DFT results

formula & space group & system & method & remark & result \\
\hline
monoclinic HfO2 & P21/c & Ti on Hf's site next to interstitial N, net spin 0 μB at charge +3 and 1 μB at charge +2, in a metastable form at charge +3 & r2SCAN + one-dimensional multiphonon theory with HSE06 coupling & the host also self-traps holes; the repulsion is overstated; such values missed their lab check badly, and real capture can be far faster & direct NMP hole capture cross section, 300 K, charge state +2 3.3e-22 cm² \\
hydroxylated wurtzite ZnO(0001) (5.6 bridging OH/nm²) & - & reacted trisilylamine (split into H8NSi3 (on O and Zn) and H (on Zn)), surface coverage 0.92 nm⁻² & r2SCAN on r2SCAN+rVV10 geometries & the slab has an unscreened polarization field; other products may be lower & change in the vacuum energy level from the adsorbate-free to the adsorbate-covered surface 1.42 eV \\
HCHO* → CH$_2$* + O* on Ru(0001) precovered with 1.3 hfac nm⁻² & - & 1.59 nm² cell, hfac: hexafluoroacetylacetonate & harmonic transition-state theory on r2SCAN+rVV10//rev-vdW-DF2 & the same calculation in rev-vdW-DF2 missed its lab check on clean surfaces' barriers; any barrier to entering the layer is left out & log10 of the reactive sticking coefficient at 300 °C, neglecting site blocking by the layer 0.0 \\
amorphous SiO2 with 1.4 free OH per nm² & - & reaction Si* + NbF5(g) → [1 Nb in Si's place, with 1 F adsorbed]* + SiF4(g) at a top Si atom (originally bonded to 4 O), 1.45 nm² cell & HSE06-D3(BJ)//r2SCAN+rVV10 & not checked against measurements; a state may be metastable; another Si also takes a fifth neighbour, which the equation doesn't show; one patch of a glass that a learned potential made; the site is in a strained three-membered ring; the surface is metastable, as it has a lower form & conversion reaction energy -1.27 eV \\
bare AlN(10-10) & - & band of the Al-N stretch of N bonded to Al and two C (one mode per cell) at the reacting site after the step Hf(NMe2)4 → Hf(NMe2)3* + NMe2*, 0.9 nm² cell & r2SCAN+rVV10 & not checked against measurements; the product may have lower forms; less sure, as it couples to atoms that were held & infrared band strength per cell for out-of-plane polarisation 2.6 km/mol \\
amorphous In-Ga oxide (In:Ga = 2:1) & - & O atom (bonded to 3 In and 1 Ga; 3.65 Å from the defect) at interstitial H (charge +1; as a hydroxyl; nearest metals In at 2.3 Å, Ga at 2.4 Å, Ga at 2.7 Å, In at 3.0 Å and In at 3.2 Å) & LAK on r2SCAN geometries & such values missed their lab check; a learned potential made the glass & ¹⁷O quadrupolar coupling constant C_Q 2.92 MHz \\
a-Si$_3$N$_4$ surface at coverages of 4.3 nm⁻² for NH$_2$ and 4.3 nm⁻² for NH & - & etch step (*N)2(*NH)SiF + HF(g) → (*N)(*NH)SiF2 + *NH (HF breaking the Si-N back bond (to *N), with a neighbouring group of the surface as the proton's relay), 1.16 nm² slab cell, reaction at the Si with starting bonds of 1.61 Å to F and 1.70, 1.78 and 1.82 Å to N, of which the 1.82 Å one is cleaved & transition-state theory on rev-vdW-DF2//r2SCAN+rVV10 & r2SCAN+rVV10 missed its lab check on barriers; its edge-sharing tetrahedra may be unusually reactive; one patch of a glass that a learned potential made; one site of one small amorphous model; the surface is metastable, as it has a lower form & log10 of the rate of passage through the TS in s⁻¹ per free site from the gas-phase reactant at 1 Torr and 250 °C -0.6; log10 of the rate of passage through the TS in s⁻¹ per free site from the gas-phase reactant at 1 Torr and 600 °C 0.3; log10 of the barrier-crossing rate constant in s⁻¹, from an intermediate, at 25 °C -3.1; log10 of the barrier-crossing rate constant in s⁻¹, from an intermediate, at 250 °C 3.9; log10 of the barrier-crossing rate constant in s⁻¹, from an intermediate, at 600 °C 7.7 \\
adsorbate-free Ni(111) & - & surface Ni atom (bonded to H and 9 Ni; level with the adsorbate-free surface's top heavy atom; one of 4 alike) beside the adsorbed product of the step H2 → H* + H* (H2 dissociates at a bond to H), surface coverage 1.20 nm⁻² & PBEsol ΔSCF on r2SCAN+rVV10 geometries & the product may have lower forms; about the mean of a spin-split line & Ni 2p3/2 CLS relative to the substrate component -0.22 eV \\
short-circuited W(110)/HfO$_2$(001)/W(110) capacitor with a polar Pca2_1 film & - & 8 cation planes thick, bcc W strained to fit the film, abrupt single-domain model, polarization counted from cubic fluorite, with 1/2 O added and 1/2 H added for each outermost cation at its top interface, polarized away from the top interface & PBEsol on r2SCAN+rVV10 geometries & the same calculation in HSE06 missed its lab check & Schottky barrier for electrons Φ$_{Bn}$ (P away from the contact) 1.74 eV; E$_C$ − E$_F$ at the interface that the polarisation points towards 2.06 eV; E$_F$ − E$_V$ at the interface that the polarisation points away from 2.64 eV; hole Schottky barrier height with polarization pointing toward the interface 2.33 eV \\
a CuInP2S6-type monolayer of CuInP2Se6 & - & at -2% biaxial strain, relaxed from a polar start, dipole pointing up & HSE06 on r2SCAN+rVV10 geometries & not checked against measurements & absolute Γ-point VBM position (referenced to the vacuum above) -5.852 eV; zone-center conduction-band minimum (CBM) measured from the upper-surface vacuum level -3.715 eV \\
outward diffusion of P at the Si/Ti-terminated TiSi(210) surface & - & axes b < c < a, 1.0 P atoms/nm², from its most stable site 2.15 to 4.3 Å deep to that up to 2.15 Å deep & rev-vdW-DF2 & not checked against measurements; metastable, as a structure with a displaced host atom lies over 1 eV lower; the saddle leads to a state with a displaced host atom; not the effective barrier, as the route passes a lower minimum that would trap the atom & transition-state energy relative to the initial state, excluding zero-point energy 0.78 eV \\
amorphous InGaZnO$_4$ quenched at 3 K/ps & - & O atom (bonded to 2 Ga and 1 Zn at 1.86 to 1.96 Å), defect-free, melt-quenched sample 6 & HSE06 on r2SCAN geometries & such values missed their lab check; a learned potential made the glass & ¹⁷O quadrupolar coupling constant C_Q 5.96 MHz \\
stibnite (antimony(III) sulfide) & - & silver in an interstitial position (Ag$_{\mathrm{i}}$) & r2SCAN+rVV10 with HSE06 band edges & a lower state may be missing; less sure for a partly filled d or f shell & charge-state transition level (3+/+) referenced to the VBM 0.32 eV; charge-state transition level (3+/+) under the CBM 1.51 eV; charge-state transition level (+/−) referenced to the VBM 1.33 eV; charge-state transition level (+/−) under the CBM 0.50 eV \\
unfunctionalized NiAl(110) & - & ordered monolayer of C6H6O (R-OH → RO* + ½ H2, R = phenyl), grafting density 4.33 molecules/nm², 2 per simulation cell & r2SCAN+rVV10 on rev-vdW-DF2 geometries & this kind of calculation missed its lab check; such changes were mostly too negative & ΔΦ -1.45 eV \\
cubic S3 Se1 Zn4 & P$\bar{4}$3m, #215 & antimony substitutional on sulfur (Sb$_{\mathrm{S}}$), ordered alloy, under the most favorable growth conditions for the defect, Δμ_Sb = -0.15 eV and Δμ_S = -1.97 eV relative to the elemental phases & r2SCAN with HSE06 band edges + a polaron self-interaction correction & not checked against measurements & ΔE$_f$(q = 0) with the Fermi energy at the VBM 1.45 eV \\
the first intermediate in the aqueous cleavage of the Si-N bond of Si(NH2)F2-N(SiH3)2 (a cluster model of silicon nitride) by HO2⁻ (keeping its O-O bond) & - & 3 further explicit waters, etchant at 1 mol/L, associative path; at this point: adduct & B3LYP-D4/C-PCM & - & Si–N distance to the leaving group 1.760 angstrom; Si–O distance to the incoming group 1.736 angstrom; angle between the newly formed bond and the leaving-group bond 117 ° \\
orthorhombic titanium disilicide & Cmcm, #63 & bromine hopping between interstitial positions, in its stable configuration Br displaces Si and occupies its site, along [001], where diffusion is fastest, Br$_2$ pressure of 1 bar, dilute limit assumed, compound formation neglected & RPBE + harmonic transition-state theory on rescaled r2SCAN geometries and vibrations & not checked against measurements; the lowest interstitial has a host atom off its site, which may take a high barrier to reach; the small cell strains the saddle, raising its energy; one hop wasn't confirmed by a DFT saddle, so a barrier may be higher; a lower path may have been missed; reaching this path from the most stable site may cost more & log10 permeability in atoms/(m·s) at 100 °C -99.9; log10 permeability in atoms/(m·s) at 400 °C -47.5; log10 permeability in atoms/(m·s) at 800 °C -23.2 \\
amorphous oxide with a metal composition of In:Ga:Zn = 3:1:2 & - & O atom (bonded to 2 In, 1 Ga and 1 Zn; 2.83 Å from the defect) at an O vacancy holding two H (charge 0; as two H on metals; the missing O was bonded to 4 In; nearest metals In at 2.1 Å, In at 2.2 Å, In at 2.5 Å, In at 2.5 Å and Ga at 3.6 Å) & r²SCAN & not checked against measurements; a learned potential made the glass; with the core hole its sign may differ & initial-state O 1s core-level binding energy shift relative to the O average in the defect-free film 0.68 eV; O 1s binding energy shift without final-state effects, relative to the same atom in the absence of the defect 0.01 eV \\
amorphous oxide with a metal composition of In:Ga:Zn = 1:2:1 & - & O atom (bonded to 1 In, 1 Ga and 2 Zn; 3.00 Å from the defect) at an O vacancy holding two H (charge +2; as one H on metal and a hydroxyl; the missing O was bonded to 1 In, 1 Ga and 1 Zn; nearest metals Zn at 1.9 Å, Ga at 2.1 Å, In at 2.9 Å, Ga at 3.3 Å and Ga at 3.3 Å) & HSE06 on r2SCAN geometries & such values missed their lab check; a learned potential made the glass & ¹⁷O quadrupolar coupling constant C_Q 3.01 MHz \\
cubic scandium(III) oxide & - & iridium substitutional on scandium (Ir$_{\mathrm{Sc}}$), lattice site of multiplicity 8 and Wyckoff letter a, bonded to 6 O, bond lengths averaging 2.12 Å & HSE & - & d$_{NN}$(Ir–O) at q = -4 2.02 angstrom; Ir off-site displacement, q = -4 1.26 angstrom \\
bare zinc-blende ZnS(110) & - & C atom (bonded to 2 H, O and C) of intact adsorbed EtOH, surface coverage 0.82 nm⁻² & r2SCAN ΔSCF on r2SCAN+rVV10 geometries & its lab check passed, but had no case like this & C 1s core-level binding energy (CLBE, from the surface's pre-adsorption vacuum level, aligned to one measured peak) 292.03 eV \\
ferroelectric lithium tantalate & R3c, #161 & manganese substitutional on lithium (Mn$_{\mathrm{Li}}$) & r²SCAN & this charge state isn't settled & d$_{NN}$(Mn–O) at q = +6 1.69 angstrom; Mn off-site displacement, q = +6 0.16 angstrom; d$_{NN}$(Mn–O) at q = +5 1.79 angstrom; Mn off-site displacement, q = +5 0.23 angstrom; d$_{NN}$(Mn–O) at q = +4 1.85 angstrom; Mn off-site displacement, q = +4 0.24 angstrom \\
CN on Ru/Si-terminated CsCl-type RuSi(110) precovered with 14.4 Si atoms per square nanometre & - & slab cell with a surface area of 0.97 nm² & RPBE//rev-vdW-DF2 & the same calculation in rev-vdW-DF2 missed its lab check on clean surfaces; the surface itself rearranges; an adsorbed state may be short-lived & formation energy w.r.t. CH$_4$(g) + NH$_3$(g) + H$_2$(g) 2.80 eV; weakening of adsorption relative to the clean surface (positive if weaker) -0.30 eV \\
triclinic Ge4 S1 Se3 & P$\bar{1}$, #2 & gold substitutional on germanium (Au$_{\mathrm{Ge}}$), ordered alloy, Wyckoff position 2i with 1 S and 2 Se neighbors at an average distance of 2.53 Å & HSE & a charge may not be stable; a further charge may be stable & minimum stable charge state -3 e \\